bare Pd(111) surface, O atom (bonded to Mo) of intact adsorbed MoO2Cl2, adsorbate coverage of 0.95 per nm²
functional: PBEsol ΔSCF on r²SCAN+rVV10 geometries
remark: its lab check passed, but had no case like this; at best metastable, as a reacted form is lower
core-level O 1s binding energy (from the Fermi level, calibrated to one measured line): 529.48 eV